1. interstitial C at the coincidence interface of Si-terminated NiSi2(111) with O-terminated α-quartz SiO2(0001), area per solute 0.88 nm², supercell with 7:4 surface cells, rotation angle 19.1°, in-plane strains in SiO2 of 2.4% and 2.4%: RPBE (remark: not checked against measurements; an idealized interface, with no sites tried inside the SiO2; the partner has distorted) most negative segregation energy from an interstitial site in bulk NiSi2 (negative if segregation is favoured) -2.00 eV
2. B interstitial at the Si-terminated NiSi2(111)–N-terminated TiN(111) coincidence interphase boundary, area per solute 0.88 nm², supercell with 7:12 surface cells, rotation angle 10.9°, in-plane strains in TiN of -2.8% and -2.8%: RPBE (remark: not checked against measurements; an idealized interface, with no sites tried inside the TiN) most negative segregation energy from an interstitial site in bulk NiSi2 (negative if segregation is favoured) -3.19 eV
3. interstitial C at the Σ3 (111)[1-10] symmetric tilt grain boundary in fluorite NiSi2, 1 solute atom per 0.88 nm²: DFT (PBEsol) (remark: not checked against measurements) most negative segregation energy from an interstitial site in bulk NiSi2 (negative if segregation is favoured) -1.55 eV
4. interstitial F at the Si-terminated NiSi2(111)–Ta-terminated WC-type TaN(0001) coincidence boundary, area per solute 0.88 nm², supercell with 7:12 surface cells, rotation angle 10.9°, in-plane strains in TaN of -1% and -1%: DFT (r2SCAN) (remark: not checked against measurements; an idealized interface, with no sites tried inside the TaN) most negative segregation energy from an interstitial site in bulk NiSi2 (negative if segregation is favoured) -1.90 eV